{"formula": "V6SnGe", "sg": "Pm-3", "case": "Sb substituting for Sn, 1 in 4", "xc": "PBEsol", "substitution energy [eV]": -0.60}
{"formula": "Ag₂GeSTe₂", "sg": "Cm, monoclinic", "case": "Mg_Ag center, 1 of 12 replaced", "xc": "r²SCAN", "substitution energy [eV]": -1.72}